{"formula": "layer of N atoms adsorbed on stepped Mo(321)", "case": "5.4 N/nm²", "xc": "r2SCAN+rVV10 on rescaled rev-vdW-DF2 geometries", "remark": "the same calculation in rev-vdW-DF2 missed its lab check on pure metals", "average binding energy per N with μ_N = E(NH3, g) − (3/2) E(H2, g), negative if exothermic [eV]": -0.94}